Computed values

IrPt3Si4 (Pm), -1.2% biaxial strain in the (010) plane | r²SCAN | a: 5.445 Å | b-axis length: 3.644 Å | cell length c: 5.917 Å | crystallographic density D_x: 12.59 g/cm3 | mean distance to the closest neighbouring atom: 2.403 Å | distance from iridium to the closest atom in its first coordination shell: 2.395 Å